LDA gives Cu2PdFe (P4mm, tetragonal) (-1% strain applied along the [100] axis) a N(E) within ~0.2 eV of EF of 0.651 states/eV per atom, a mean Fermi velocity ⟨vF⟩ of 4.026 10⁵ m/s, a spin polarisation in the vicinity of the Fermi level of -45.58 % and a largest local magnetic moment (spin contribution) of 2.646 μ_B. LDA predicts that KRbH2Cl4 (I422, tetragonal) (remark: doubtful: it includes the strain energy of another functional's geometry) has a formation energy per atom of -1.5 eV atom⁻¹. r²SCAN predicts that W2ZnO4 (Fd-3m) (-2.25% biaxial strain in the (111) plane, other dimensions held) has a min. optical phonon freq. at Γ (imag. as negative) of -408.1 cm-1. HSE06 predicts that Sr3GeO5 (P-43m, cubic) (at 10 GPa) has a theoretical energy gap of 4.1 eV. r²SCAN predicts that SnPbCdS3 (Pmn21, orthorhombic) has a hole effective mass (harmonic mean over directions) of 0.447 mₑ, a polycrystalline shear modulus in the Voigt-Reuss-Hill approximation of 20.44 GPa, a polycrystalline Young's modulus (Hill) of 52.61 GPa, a highest Gamma-point phonon wavenumber of the calculated cell of 266.0 cm-1, a mixing energy relative to Pb2SnS3 and Cd2SnS3 in the Pmmn structure of -6.564 meV per atom and a VRH Poisson's ratio of 0.287. r²SCAN predicts that Ti3Pt3Ge2Pb (I-4m2, tetragonal) has a crystal density of 10.74 g/cm³, a mean nearest-neighbour distance of 2.595 Å, an a-axis lattice constant of 4.284 Å, a c lattice constant of 18.22 Å and an average distance from the Pb site to its 4 nearest neighbors of 2.720 Å. PBEsol gives AlBr2I (Cmcm, orthorhombic) a crystal density of 4.204 g/cm³, a mean nearest-neighbour distance of 2.619 Å, an a-axis lattice constant of 3.477 Å, a unit-cell parameter b of 13.19 Å, a c lattice constant of 10.80 Å and an average distance from the Al site to its 9 nearest neighbors of 3.002 Å. BEEF-vdW gives RhIr2V (P4/mmm, tetragonal) (remark: without LO-TO splitting) a top zone-centre optical mode of 216 cm-1. r²SCAN predicts that GaSc2YN4 (Cmmm, orthorhombic) (under biaxial strain of -2.4% in the (001) plane) has an a-axis lattice constant of 6.186 Å, a unit-cell parameter b of 9.056 Å, a c lattice constant of 3.252 Å, a crystal density of 5.552 g/cm³, a mean nearest-neighbour distance of 2.219 Å and a d_min(Ga–first shell) of 2.172 Å. r²SCAN predicts that AlCd2AgTe4 (I-42m, tetragonal) (at 3 GPa) has a relative volume change of -5.834 %. HSE06 gives MoCr7 (I4/mmm) (-2% biaxial strain in the (001) plane) (remark: without LO-TO splitting) a top zone-centre optical mode of 358 cm-1. PET-OMAD-S (machine-learned potential) gives Zn3BeSe4 (P-43m, cubic) a mixing energy relative to ZnSe and BeSe in the F-43m structure of 13.88 meV per atom. PET-OMat-S+D3(BJ) (machine-learned potential) predicts that Ga4Al2InP4Sb3 (Cm, monoclinic) has a polycrystalline shear modulus in the Voigt-Reuss-Hill approximation of 34.06 GPa, a polycrystalline Young's modulus (Hill) of 86.59 GPa, a highest Gamma-point phonon wavenumber of the calculated cell of 425.9 cm-1, a mixing energy relative to InGa6P4Sb3 and InAl6P4Sb3 in the Cm structure of -10.67 meV per atom, a VRH Poisson's ratio of 0.271 and an empirical Vickers hardness estimate of 5.143 GPa. MACE-MPA-0 (machine-learned potential) predicts that CdB2SiO6 (R-3) has a compression modulus of 161 GPa. PET-OMAD-S (machine-learned potential) gives Al6P3AsSb2 (P3m1, trigonal) a single-crystal elastic constant C44 of 29.97 GPa, a VRH Poisson's ratio of 0.290, an empirical Vickers hardness estimate of 4.900 GPa, a longitudinal wave velocity of the polycrystalline aggregate of 5.702 km/s, a vt (polycrystal) of 3.099 km/s and a θD from elastic constants of 359.5 K. DD-PBE0+SOC predicts that TeCl (C2/m, monoclinic) has a theoretical energy gap of 1.4 eV.